DFT results

| Compound | Case | Method | Remark | Transition-state energy relative to that on the clean surface, both referenced to the gas phase [eV] |
|---|---|---|---|---|
| reaction Ir(C2H4)2(acac)* → Ir(C2H4)(acac)* + C2H4* on Ir(211) precovered with 7.7 NH per nm² | 1.82 nm² cell, acac: acetylacetonate | optB88-vdW//rev-vdW-DF2 | the same calculation in rev-vdW-DF2 missed its lab check on clean surfaces' barriers; the barrier may be far too high, as the path may not begin at the reactant's lowest pose; it binds differently on the clean surface; the clean surface's value is doubtful | 1.93 |